Computed values

Formula & System & Theory & Remark & Result \\
\hline
clean Si(001)-(2×1) surface with rebonded SB step edges & reaction C2H2(g) → C2H2* (addition to dangling bonds; one C atom bonds to each site) at two neighbouring rebonded atoms at a step's foot (bare Si and bare Si), 4.73 nm² cell & HSE06-D3(BJ)//r2SCAN+rVV10 & r2SCAN+rVV10 missed its lab check on barriers; a barrierless path may exist; a higher saddle may lie on the way; a lower path may exist; the saddle may be that of another motion; the steps were kept buckled, though a level form with spins is lower in some methods & ΔE$_{TS}$ with reactants at infinite separation as reference -0.79 eV \\
amorphous ZnSnO3 & reaction Zn-O + H2O → Zn-OH + H-O of one molecule with one Zn-O bond, at one 2.06 Å bond picked as typical, with the attacked Zn bonded to 4 O, and the leaving O to 3 Zn and 1 Sn at angles of 86°, 109° and 118° to the bond & r2SCAN+rVV10 & barely checked against measurements; a learned potential made the glass; other bonds change too; probably about 0.2 eV too low, to judge by coupled cluster on molecules; the search is unsure in glasses with a metal & transition-state energy relative to the gas-phase molecule and pristine glass 0.91 eV \\
glassy SiO$_2$ of low density & reaction Si-O + NH3 → Si-NH2 + H-O of one molecule with one Si-O bond, at one 1.63 Å bond picked as typical, with the attacked Si bonded to 4 O, and the leaving O to 2 Si at an angle of 127° to the bond & r2SCAN+rVV10 & barely checked against measurements; the glass is a bond-switching model; probably about 0.2 eV too low, to judge by coupled cluster on molecules & transition-state energy relative to the gas-phase molecule and pristine glass 1.92 eV \\
ZrSiO$_4$ in non-crystalline form & reaction Si-O + H2 → Si-H + H-O of one molecule with one Si-O bond, mean over 3 typical bonds & r2SCAN on r2SCAN+rVV10 geometries & barely checked against measurements; a learned potential made the glass; probably about 0.2 eV too low, to judge by coupled cluster on molecules; the search is unsure in glasses with a metal; at some sites the attacked bond doesn't fully break & transition-state energy relative to the gas-phase molecule and pristine glass 2.58 eV \\
GeS$_2$ in non-crystalline form & reaction Ge-S + HCl → Ge-Cl + H-S of one molecule with one Ge-S bond, at one 2.34 Å bond picked for a low transition state, with the attacked Ge bonded to 2 S, and the leaving S to 2 Ge at an angle of 83° to the bond & rev-vdW-DF2 on r2SCAN+rVV10 geometries & barely checked against measurements; a learned potential made the glass; probably about 0.2 eV too low, to judge by coupled cluster on molecules & transition-state energy relative to the gas-phase molecule and pristine glass 0.07 eV; reaction barrier measured from the molecule's most stable state beside the bond 0.17 eV \\
amorphous Si$_{52}$N$_{56}$H$_{16}$ (a model of Si-rich SiN:H at 13 at.% H concentration) & reaction Si-H + HCl → Si-Cl + H2 of one molecule with one Si-H bond, at one 1.49 Å bond picked as typical, with the attacked Si bonded to 1 H, 1 N and 2 Si, and the leaving H to 1 Si & rev-vdW-DF2 on r2SCAN+rVV10 geometries & barely checked against measurements; the glass is a bond-switching model; probably about 0.2 eV too low, to judge by coupled cluster on molecules & transition-state energy relative to the gas-phase molecule and pristine glass 1.37 eV; reaction barrier measured from the molecule's most stable state beside the bond 1.44 eV \\
amorphous SiBCN containing 8 atomic percent hydrogen (modeled as Si$_{28}$B$_{24}$N$_{54}$C$_8$H$_{10}$) & reaction Si-N + HBr → Si-Br + H-N of one molecule with one Si-N bond, lowest found in a search over such bonds & r2SCAN on r2SCAN+rVV10 geometries & barely checked against measurements; the glass is a bond-switching model; this glass's gap and easiest reactions may be those of defects; probably about 0.2 eV too low, to judge by coupled cluster on molecules; the molecule may have easier ways to react; may be too high, as the bonds picked for it gave no value; the attacked bond doesn't fully break & transition-state energy relative to the gas-phase molecule and pristine glass 7.22 eV \\
La$_2$Si$_2$O$_7$ in non-crystalline form & reaction Si-O + CH3OH → Si-OCH3 + H-O of one molecule with one Si-O bond, at one 1.62 Å bond picked for a low transition state, with the attacked Si bonded to 4 O, and the leaving O to 1 Si and 2 La at angles of 85° and 125° to the bond & r2SCAN on r2SCAN+rVV10 geometries & barely checked against measurements; a learned potential made the glass; other bonds change too; probably about 0.2 eV too low, to judge by coupled cluster on molecules; the search is unsure in glasses with a metal & transition-state energy relative to the gas-phase molecule and pristine glass 0.43 eV \\
7 at.% F-doped silica glass (SiOF) modeled as Si$_{36}$F$_8$O$_{68}$ & reaction Si-O + H2S → Si-SH + H-O of one molecule with one Si-O bond, at one 1.61 Å bond picked as typical, with the attacked Si bonded to 4 O, and the leaving O to 2 Si at an angle of 168° to the bond & rev-vdW-DF2 on r2SCAN+rVV10 geometries & barely checked against measurements; the glass is a bond-switching model; probably about 0.2 eV too low, to judge by coupled cluster on molecules & transition-state energy relative to the gas-phase molecule and pristine glass 2.06 eV; reaction barrier measured from the molecule's most stable state beside the bond 1.81 eV \\
hydrogenated amorphous silicon carbide (a-SiC:H, 42 at.% H, Si$_{40}$C$_{44}$H$_{60}$ cell) & reaction Si-C + H2S → Si-SH + H-C of one molecule with one Si-C bond, at one 1.86 Å bond picked as typical, with the attacked Si bonded to 1 H and 3 C, and the leaving C to 4 Si at angles of 95°, 104° and 109° to the bond & r2SCAN on r2SCAN+rVV10 geometries & barely checked against measurements; the glass is a bond-switching model; probably about 0.2 eV too low, to judge by coupled cluster on molecules & transition-state energy relative to the gas-phase molecule and pristine glass 3.62 eV; reaction barrier measured from the molecule's most stable state beside the bond 2.79 eV \\
BPSG with an atomic ratio B:P:Si = 3:2:14 (modeled as Si$_{28}$B$_6$P$_4$O$_{75}$) & reaction B-O + CH3OH → B-OCH3 + H-O of one molecule with one B-O bond, mean over 3 typical bonds & r2SCAN+rVV10 & barely checked against measurements; the glass is a bond-switching model; probably about 0.2 eV too low, to judge by coupled cluster on molecules; at some sites the attacked bond doesn't fully break; at some sites the energy may include a settling of the glass & transition-state energy relative to the gas-phase molecule and pristine glass 1.19 eV \\
SnO$_2$ in non-crystalline form & reaction Sn-O + NH3 → Sn-NH2 + H-O of one molecule with one Sn-O bond, at one 2.01 Å bond picked for a low transition state, with the attacked Sn bonded to 6 O, and the leaving O to 3 Sn at angles of 132° and 138° to the bond & rev-vdW-DF2 on r2SCAN+rVV10 geometries & barely checked against measurements; a learned potential made the glass; other bonds change too; probably about 0.2 eV too low, to judge by coupled cluster on molecules; the search is unsure in glasses with a metal; the attacked bond doesn't fully break & transition-state energy relative to the gas-phase molecule and pristine glass 0.61 eV \\
amorphous H$_{12}$Si$_{108}$ (a-Si:H, 10 at.% H) & reaction Si-H + CH3OH → Si-OCH3 + H2 of one molecule with one Si-H bond, lowest found in a search over such bonds & PBE0-D3(BJ) on r2SCAN+rVV10 geometries & barely checked against measurements; a learned potential made the glass; some cells of the glass have a lower form; probably about 0.2 eV too low, to judge by coupled cluster on molecules & transition-state energy relative to the gas-phase molecule and pristine glass 1.21 eV \\
amorphous Si4O5N2 & reaction Si-O + HBr → Si-Br + H-O of one molecule with one Si-O bond, at one 1.62 Å bond picked for a low transition state, with the attacked Si bonded to 2 O and 2 N, and the leaving O to 2 Si at an angle of 132° to the bond & rev-vdW-DF2 on r2SCAN+rVV10 geometries & barely checked against measurements; a learned potential made the glass; probably about 0.2 eV too low, to judge by coupled cluster on molecules; the attacked bond doesn't fully break & transition-state energy relative to the gas-phase molecule and pristine glass 0.53 eV; reaction barrier measured from the molecule's most stable state beside the bond 0.87 eV \\
Hf$_2$Si$_2$O$_5$N$_2$ in non-crystalline form & reaction Si-O + NH3 → Si-NH2 + H-O of one molecule with one Si-O bond, at one 1.61 Å bond picked for a low product, with the attacked Si bonded to 3 O and 1 N, and the leaving O to 1 Si and 1 Hf at an angle of 97° to the bond & r2SCAN+rVV10 & barely checked against measurements; a learned potential made the glass; probably about 0.2 eV too low, to judge by coupled cluster on molecules; the search is unsure in glasses with a metal; the highest of 2 saddles & transition-state energy relative to the gas-phase molecule and pristine glass 1.11 eV \\
MgSiO$_3$ in non-crystalline form & reaction Si-O + H2 → Si-H + H-O of one molecule with one Si-O bond, lowest found in a search over such bonds & r2SCAN+rVV10 & barely checked against measurements; a learned potential made the glass; probably about 0.2 eV too low, to judge by coupled cluster on molecules; the search is unsure in glasses with a metal & transition-state energy relative to the gas-phase molecule and pristine glass 1.60 eV \\
non-crystalline SiO$_2$ with 1 mol of OH per 6 mol of Si (simulation cell Si$_{36}$O$_{75}$H$_6$) & reaction Si-O + HBr → Si-Br + H-O of one molecule with one Si-O bond, mean over 3 typical bonds & PBE0-D3(BJ) on r2SCAN+rVV10 geometries & barely checked against measurements; the glass is a bond-switching model; probably about 0.2 eV too low, to judge by coupled cluster on molecules; at some sites the attacked bond doesn't fully break; at some sites a higher saddle may lie on the way & transition-state energy relative to the gas-phase molecule and pristine glass 1.82 eV; reaction barrier measured from the molecule's most stable state beside the bond 1.76 eV \\
Ge(111) with one H on each top Ge atom & etch step (*Ge)GeBr3 + Br(g) → *Ge• + GeBr4(g) (Br• breaking the last Ge-Ge back bond; once the site has reacted with 2 HBr), 1.25 nm² cell & r2SCAN+rVV10 & this method missed its lab check on barriers; a barrierless path may exist; its electronic state is in doubt; semilocal DFT tends to lower or remove radicals' barriers; without the halogen atom's spin-orbit coupling & saddle-point energy relative to the separated reactants 0.08 eV \\
amorphous silicon oxycarbide with 9% C and no H (modelled as Si42C10O64) & reaction Si-O + HBr → Si-Br + H-O of one molecule with one Si-O bond, mean over 3 typical bonds & r2SCAN on r2SCAN+rVV10 geometries & barely checked against measurements; the glass is a bond-switching model; probably about 0.2 eV too low, to judge by coupled cluster on molecules; at some sites the attacked bond doesn't fully break & transition-state energy relative to the gas-phase molecule and pristine glass 2.23 eV; reaction barrier measured from the molecule's most stable state beside the bond 2.36 eV \\
a-Si$_2$N$_2$O (1.7 NH$_2$ nm⁻², 3.4 OH nm⁻², 3.4 NH nm⁻²) & etch step (*NH)2(*O)SiF + HF(g) + HF(g) → (*NH)(*O)SiF2 + *NH2 + HF(g) (HF breaking the Si-N back bond, with a second HF as the proton's relay), at the Si that starts bonded to F at 1.59, O at 1.64, N at 1.69 and N at 1.71 Å, whose 1.71 Å bond breaks, 1.18 nm² cell & rev-vdW-DF2//r2SCAN+rVV10 & r2SCAN+rVV10 missed its lab check on barriers; a higher saddle may lie on the way; its edge-sharing tetrahedra may be unusually reactive; one patch of a glass that a learned potential made; one site of one small amorphous model; the saddle covers only a later part of the step; the saddle covers only part of the step; the surface is metastable, as it has a lower form & saddle-point energy relative to the separated-reactant asymptote -0.83 eV; reverse barrier from the adsorbed products 0.65 eV \\
amorphous GeO2 & reaction Ge-O + NH3 → Ge-NH2 + H-O of one molecule with one Ge-O bond, at one 1.77 Å bond picked for a low transition state, with the attacked Ge bonded to 4 O, and the leaving O to 2 Ge at an angle of 114° to the bond & r2SCAN+rVV10 & barely checked against measurements; a learned potential made the glass; probably about 0.2 eV too low, to judge by coupled cluster on molecules & transition-state energy relative to the gas-phase molecule and pristine glass -0.15 eV; reaction barrier measured from the molecule's most stable state beside the bond 0.61 eV \\
amorphous SiOCN with 11% H (modelled as Si40O40N18C10H14) & reaction Si-O + CH3OH → Si-OCH3 + H-O of one molecule with one Si-O bond, at one 1.62 Å bond picked as typical, with the attacked Si bonded to 2 O and 2 N, and the leaving O to 2 Si at an angle of 130° to the bond & PBE0-D3(BJ) on r2SCAN+rVV10 geometries & barely checked against measurements; the glass is a bond-switching model; probably about 0.2 eV too low, to judge by coupled cluster on molecules & transition-state energy relative to the gas-phase molecule and pristine glass 2.51 eV; reaction barrier measured from the molecule's most stable state beside the bond 2.69 eV \\
hydroxylated β-Ga$_2$O$_3$(010) surface (5.8 terminal OH nm⁻², 5.8 bridging OH nm⁻²) & reaction O-H* + In(NMe2)3 → O-In(NMe2)2* + HNMe2 (first ligand exchange), 1.37 nm² cell & r2SCAN+rVV10 & this method missed its lab check on barriers; a barrierless path may exist & ΔE$_{TS}$ with reactants at infinite separation as reference -1.85 eV; reverse barrier from the adsorbed products 0.02 eV \\
organosilicate glass (SiCOH) with one methyl group to three Si (modelled as Si30C10O55H30) & reaction Si-O + H2S → Si-SH + H-O of one molecule with one Si-O bond, at one 1.6 Å bond picked as typical, with the attacked Si bonded to 4 O, and the leaving O to 2 Si at an angle of 145° to the bond & r2SCAN on r2SCAN+rVV10 geometries & barely checked against measurements; the glass is a bond-switching model; probably about 0.2 eV too low, to judge by coupled cluster on molecules & transition-state energy relative to the gas-phase molecule and pristine glass 2.78 eV; reaction barrier measured from the molecule's most stable state beside the bond 2.86 eV \\